First-principles data

HSE06 predicts that tapiolite FeO$_6$Ta$_2$ has a theoretical band gap E$_g$ of 2.49 eV.